Within r²SCAN+rVV10, WCl5 adsorbed on bare Ru(0001) (coverage 0.99 per nm², intact) (remark: at best metastable, as a reacted form is lower in r2SCAN+rVV10) is found to have a net atoms-in-molecules (Bader) charge on the adsorbate of -0.91 e, a work function change upon adsorption of 0.40 eV and an absolute Hirshfeld spin moment of the adsorbate of 0.98 Bohr magnetons.

CHCHCC adsorbed on Mo(321) was studied in rev-vdW-DF2, where its net QTAIM charge on the adsorbate equals -1.99 e, its work function change upon adsorption at one adsorbate per 1.11 nm² equals -0.17 eV and its highest harmonic wavenumber of the adsorbate equals 3032 1/cm.

Within r²SCAN+rVV10, GaMe3 adsorbed on α-cristobalite SiO2(101) with 2.4 OSiMe3 and 2.4 OH per nm² (non-dissociative adsorption, θ = 0.61 nm⁻²) (remark: distant slab atoms move, so it may depend on the cell's size; one of several forms of this termination) is found to have a net atoms-in-molecules (Bader) charge on the adsorbate of -0.01 e and a vacuum level shift upon adsorption of 0.25 eV.